Simulation summary

Crystal	Space group	Case	Method	Result
tetragonal AlZn2CuSe4	I-42m	pair: Cu Zn	a learned potential, in random cells that it relaxed and DFT didn't	ordering energy from a machine-learning potential, with cells relaxed by the potential rather than by DFT 22 meV per atom
cubic TiAg3NaTe4	P-43m	-	derived from HSE06, and from the study of doping limits (r2SCAN+rVV10, against HSE06's band edges)	width of the Fermi-level window between the doping limits 0.79 eV